Computed values

Zr2VN3 (space group C2/m); PBEsol; lattice constant a: 13.65 Å; cell length b: 3.151 Å; unit-cell parameter c: 3.144 Å; density: 6.946 g/cm3; nearest-neighbor distance averaged over all atoms: 2.148 Å; β angle of the conventional unit cell: 103.2 degrees
AlTaS₄ (space group Cmmm, No. 65), -2% uniaxial strain along [100]; PBEsol; lattice constant a: 7.850 Å; cell length b: 8.447 Å; unit-cell parameter c: 3.463 Å; density: 4.862 g/cm3; nearest-neighbor distance averaged over all atoms: 2.359 Å; shortest S–neighbor distance in the first coordination shell: 2.303 Å